Calculated properties

Rh2In3 [P-3m1], (0001) surface, 5.5 Å film
functional: DFT (PBEsol)
E_vac − EF: 4.49 eV

tetragonal Cu8Ni [I4/mmm]
functional: N12
DOS within ~0.2 eV of EF: 0.293 states/eV per atom